LDA on r2SCAN+rVV10 geometries predicts that a 180° domain wall on the (010) plane of Pca2_1 ZrO2 (tetragonal pattern unchanged, polar layers kept in register, +2% biaxial strain in the plane normal to the polar axis) (remark: not checked against measurements; may be far too low, as this method favours a form midway through the step) has a wall-migration barrier for the entire wall advancing one step, each O staying in its own cation tetrahedron of 19.8 mJ/m².